Simulation summary

PBE run on intermetallic CoNi7Al8 (Pmmm, no. 47) finished: magnetization M = 0.04 μB/atom
SCAN run on Bi2FeAlO6 (bismuth iron aluminum oxide) (R3, no. 146), ε_[0001] = +3%, uniaxial finished: magnetization M = 0.50 μB/atom